DFT results

MoVS4F [P1] was studied in r2SCAN+rVV10 (remark: the magnetic order is undecided), where its maximum local magnetic moment equals 1.73 μ_B, its magnetisation μ0M equals 0.10 T, its magnitude of the spin polarisation P at the Fermi energy equals 64 % and its energy by which FM order is favored over the best competing order equals 0.0 meV per magnetic atom.
CaMnAl2O6 [C2] was studied in r2SCAN+U, where its formation energy per atom equals -2.97 eV per atom.